Simulation summary

| Crystal | Symmetry | Theory | Result |
|---|---|---|---|
| Bi24O41As2 | P222 | r2SCAN | net spin moment 0.00 Bohr magnetons per atom |
| In2Zn5Te8 | C2 | HSE06 | calculated minimum direct energy gap 1.72 eV; calculated fundamental gap including spin–orbit effects 1.45 eV; density ρ 5.53 g/cc; signed distance to the hull of all other phases (positive above) 15 meV atom⁻¹ |